DFT results

At the LDA level, (Y, Cl) co-doped rutile TiO₂ with 2 Y replacing Ti and 2 Cl replacing O in 8 formula units (lowest arrangement found, stress-free, space group Imma, the ideal rutile cell's axes a ≤ b) (remark: the same calculation in PBEsol on the r2SCAN+rVV10 structure missed its lab check) shows an optical permittivity along a of 6.11, an optical permittivity along b of 6.11 and an optical permittivity along c of 6.54.